compound; system; functional; remark; (+2/+1) charge transition level above the VBM of 4H-SiC [eV]
N_C–H complex near the interface between SiO2 and the polar faces of 4H-SiC; in the 4H-SiC, 3.9 Å away from interface 1 with SiO2, Si face (0001); HSE06; "one site in one model; a metastable level; the passivant doesn't stay bonded at the defect; its depth differs with its charge; this method missed its lab check"; 1.69